We ran SCAN+rVV10 on tetragonal ordered ZrSiSe0.25S0.75 (I4mm) and found that its energy of mixing from ZrSiS and ZrSiSe in the P4/nmm structure is 9.894 meV/atom. We ran MACE-MPA-0 (machine-learned potential) on cubic ordered NiSn0.5Ge1.5 (Pn-3m) and found that its transverse speed of sound in a polycrystal is 2.031 km/s and its elastic Debye temperature is 263.6 K. We ran Stillinger-Weber (force field) on rhombohedral ordered Cd0.25Hg0.25Zn0.5Te (R3m) (remark: without LO-TO splitting) and found that its highest zone-center phonon is 268 cm⁻¹. We ran PET-MAD-S 1.6 (machine-learned potential) on orthorhombic B3N2P (Imm2) ((100) biaxial strain, ε = -0.5%) and found that its volume is 7.7 Å³ per atom. We ran rVV10 on Y6BiO12 (R-3) (-2.4% uniaxial strain along [0001]) and found that its density of states within about 0.4 eV of the Fermi level is 0.577 states/eV per atom. When cubic VFeCoGa (F-43m) ((001) biaxial strain, ε = +0.8%) is calculated with SevenNet-0 (machine-learned potential), the energy relative to the unstrained cell is 0.624 meV/atom and the mean in-plane stress, positive in tension is 1.082 GPa. When monoclinic Pb2Nb2O7 (C2/m) is calculated with r2SCAN, the calculated band gap is 3.11 eV. When Sn2MoS2Se4 (P-3m1) is calculated with rVV10 (remark: doubtful: two programs disagree under rVV10), the volume is 24.7 Å³ per atom. We ran r2SCAN+SOC on hexagonal CaAg2Ga3 (P6/mmm) and found that its volume is 19.1 Å³ per atom. We ran HISS+SOC on TaReS3Se (P3m1) and found that its calculated band gap is 0.00 eV. We ran LDA on cubic Ru3Pt (Pm-3m) and found that its volume is 13.5 Å³ per atom. We ran SevenNet-0 (machine-learned potential) on KGeO6I (P312) and found that its elastic constant C44 is 13.83 GPa, its Poisson's ratio (Hill average) is 0.295, its longitudinal speed of sound in a polycrystal is 4.770 km/s, its transverse speed of sound in a polycrystal is 2.572 km/s and its elastic Debye temperature is 343.7 K. When trigonal In2AlNP2 (P3m1) is calculated with HSE06, the formation energy is -0.30 eV per atom. We ran PBEsol on trigonal RbAgSiF6 (P312) and found that its volume is 17.4 Å³ per atom. We ran HSE06 on Ga2Al3P5 (Imm2) and found that its calculated smallest direct gap is 2.323 eV. We ran r2SCAN+D3(BJ) on rhombohedral Hf2NbSe6 (R-3) and found that its density is 7.123 g/cm³, its mean distance to the nearest neighbour is 2.627 Å, its lattice constant a is 6.335 Å, its lattice constant c is 18.59 Å and its mean distance from the Nb site to its 6 nearest neighbours is 2.619 Å. We ran PBEsol on monoclinic Zr2P2O (C2/m) (remark: without LO-TO splitting) and found that its highest zone-center phonon is 600 cm⁻¹. When trigonal Ba3Sc2ZrO9 (P-3m1) ((11-20) biaxial strain, ε = +1.5%) is calculated with HSEsol+SOC, the calculated band gap is 0.00 eV. When tetragonal Sr2BiBr2 (I4/mmm) is calculated with GAM, the lowest optical phonon at the zone centre (negative if imaginary) is 34.58 cm⁻¹. When orthorhombic Ru3NiAl4 (Pmmm) is calculated with r2SCAN, the volume is 12.9 Å³ per atom. We ran r2SCAN on trigonal Tl2Se (P-3m1) (remark: without LO-TO splitting) and found that its highest zone-center phonon is 105 cm⁻¹. We ran LDA on hexagonal TiAs (P-6m2) and found that its magnetic moment is 0.32 μB per atom. When tetragonal Ga2GeS (I-42d) is calculated with PBEsol, the volume is 21.9 Å³ per atom. We ran PET-MAD-S 1.6 (machine-learned potential) on tetragonal MoRh2Zn (P4/mmm) and found that its bulk modulus is 206 GPa.